Simulation summary

Crystal, Functional, Remark, "Reaction energy relative to isolated adsorbed species, without coadsorbate interactions [eV]"
elementary step *HF → *F + *H on Rh(100), optB88-vdW//rev-vdW-DF2, not checked against measurements, -0.47